r2SCAN on HSE06 geometries gives a vacancy–calcium defect pair (Vac$_{\mathrm{N}}$–Ca$_{\mathrm{Ga}}$) in wurtzite GaN in P6$_{3}$mc (charge +1, spin 1/2, about Cs symmetry, nucleus: Ga with 4 N at 1.93 to 2.03 Å, 6.27 Å from the atom with the most spin) (remark: rough, as it's sensitive to the k-mesh; the isotropic part lacks core polarization; in a test radical the isotropic part was over 25% off the all-electron value) an isotropic ⁶⁹Ga hyperfine coupling a of 15.4 MHz and an axial ⁶⁹Ga hyperfine coupling b (A∥ = a + 2b) of 1.08 MHz.
HSE06 gives an H interstitial near the HfO$_{2}$/GaN(0001) interface (interface 2: HfO$_{2}$ on the (000-1) N-terminated face of GaN, site 0.1 Å into the GaN, bonded to 1 N at q = +1, to 3 Hf at q = -1) (remark: one site in one model; a metastable level; includes a wider rearrangement of the stack; the H stays a proton, with its electrons on the stack's own atoms; not converged with the cell's size; this method missed its lab check) a transition level above valence band of GaN (0/-1) of 1.03 eV, a transition level below conduction band of GaN (0/-1) of 2.18 eV, a transition level above valence band of amorphous HfO2 (0/-1) of 1.72 eV and a transition level below conduction band of amorphous HfO2 (0/-1) of 3.84 eV.
HSE06 on r2SCAN geometries gives an O atom (bonded to 3 Ga; 3.01 Å from the defect) at an O vacancy (charge 0; the missing O was bonded to 2 Ga and 1 Zn; nearest metals Ga at 1.6 Å, Ga at 1.6 Å, Zn at 2.3 Å, Ga at 2.9 Å and Ga at 3.2 Å) in Ga-Zn-O in the amorphous phase (Ga:Zn at. ratio 5:1) (remark: such values missed their lab check; a learned potential made the glass) a quadrupole coupling C_Q of ¹⁷O of 5.59 MHz.
harmonic transition-state theory on r2SCAN+rVV10//rev-vdW-DF2 gives the HCOOH* → COOH* + H* step on an Ir(111) slab with 2.5 Me-amd per nm² already adsorbed (1.61 nm² cell, Me-amd: N,N'-dimethylacetamidinate) (remark: the same calculation in rev-vdW-DF2 missed its lab check on clean surfaces' barriers) a log10 of the forward rate constant in s⁻¹ (200 °C) of 5.8, a log10 of the forward rate constant in s⁻¹ (300 °C) of 6.8, a log10 of the forward rate constant in s⁻¹ (400 °C) of 7.4 and a log10 of the backward rate constant in s⁻¹ (300 °C, per site at unit coverages) of 0.8.